Computed values

crystal & symmetry & system & method & remark & result \\
\hline
molybdenum monoarsenide (MoAs) & P6$_3$/mmc, no. 194 & Sb replacing Mo (site 2 of 2), 1/16 substitution & DFT (r2SCAN) & - & density of electronic states g(E) within roughly 0.4 eV on either side of the Fermi level 0.448 states/eV per atom \\
Hf2ZrC3 & C2/m & - & DFT (r2SCAN) & - & density of electronic states g(E) within roughly 0.4 eV on either side of the Fermi level 0.130 states/eV per atom \\
Si7C & P-43m & - & DFT (PBE) & - & density of electronic states g(E) within roughly 0.4 eV on either side of the Fermi level 0.084 states/eV per atom; max. Γ phonon freq. (computed cell) 573.7 cm⁻¹; ΔH$_{mix}$ from the Fd-3m end members C and Si 171.7 meV/atom \\
hexagonal WC & P-6m2 & neutral W vacancy, 36-atom cell & DFT (PBEsol) & - & density of electronic states g(E) within roughly 0.4 eV on either side of the Fermi level 0.257 states/eV per atom \\
WZr$_3$Se$_8$ & Pmm2, no. 25 & - & DFT (r2SCAN) & - & density of electronic states g(E) within roughly 0.4 eV on either side of the Fermi level 0.380 states/eV per atom \\
ZrC & I4/mmm & - & DFT (PBE) & - & density of electronic states g(E) within roughly 0.4 eV on either side of the Fermi level 0.161 states/eV per atom \\
Ir$_2$PtNiSi$_4$ & Pm, no. 6 & Ga replacing Si (site 4 of 4), 25% Ga doping & DFT (PBEsol) & - & density of electronic states g(E) within roughly 0.4 eV on either side of the Fermi level 0.318 states/eV per atom \\
Cr3Si-type triniobium aluminide & - & - & DFT (PBEsol) & doubtful: the average over energy may be far from the value at the Fermi level itself, and can even change the other way & density of electronic states g(E) within roughly 0.4 eV on either side of the Fermi level 1.283 states/eV per atom \\
MgCu2-type ZrV$_2$ & - & neutral missing Zr atom, periodic cell with 24 atoms & RPBE & - & density of electronic states g(E) within roughly 0.4 eV on either side of the Fermi level 1.472 states/eV per atom \\
TaWSSe3 & P3m1 & Nb substituting for W, 11.1% Nb & PBE+D3(BJ) & - & density of electronic states g(E) within roughly 0.4 eV on either side of the Fermi level 0.406 states/eV per atom \\
LiBC5 & Amm2 & neutral C vacancy (site 1 of 3), 28-atom cell & DFT (PBEsol) & - & density of electronic states g(E) within roughly 0.4 eV on either side of the Fermi level 0.096 states/eV per atom \\
Hf$_2$Zr$_3$VN$_6$ & C2, no. 5 & - & DFT (r2SCAN) & - & density of electronic states g(E) within roughly 0.4 eV on either side of the Fermi level 0.370 states/eV per atom \\